compound	space group	system	theory	remark	principal ¹⁷O hyperfine value (smallest in size) [MHz]	principal ¹⁷O hyperfine value (middle in size) [MHz]	principal ¹⁷O hyperfine value (largest in size) [MHz]	core-polarization part of the isotropic ¹⁷O hyperfine coupling [MHz]
HfO2	Pca21	Sc on Hf's site next to a vacancy of O, charge +2, spin 1/2, on the O site with 3 Hf at a mean 2.10 Å, about C1 symmetry, nucleus: O with 4 Hf at 2.14 to 2.21 Å, 2.69 Å from the atom with the most spin	HSE06	the electron may be partly the host's own	1.30	1.33	-10.9	3.09
monoclinic ZrO2	P21/c	pair made of a Si substitutional on Zr and a Ta substitutional on Zr, charge 0, spin 1/2, about C1 symmetry, nucleus: O with 1 Si at 1.66 Å and 2 Zr at 2.14 to 2.20 Å, 1.66 Å from the atom with the most spin	HSE06	this charge is never the stable one	-55.2	-56.7	-82.2	5.53
sapphire (Al2O3)	-	Mo substitutional on Al, charge +2, spin 1/2, about C1 symmetry, nucleus: O with 3 Al at 1.89 to 2.07 Å and 1 Mo at 2.02 Å, 2.02 Å from the atom with the most spin	HSE06	-	2.06	3.02	-16.5	3.69
HfZrO4	Pc	C on O's site next to La on Zr's site, polar orthorhombic phase, Hf and Zr in alternate (001) planes, charge 0, spin 1/2, on the O site with 1 Hf and 2 Zr at a mean 2.11 Å, about C1 symmetry, nucleus: O with 1 C at 1.44 Å, 2 Hf at 2.28 to 2.37 Å and 2 Zr at 2.37 to 2.38 Å, 1.44 Å from the atom with the most spin	HSE06	-	4.03	5.90	-41.0	11.8